DFT results

HSE06 predicts that Ag₂PtSr (No. 63) has a calculated band gap of 0.0 eV.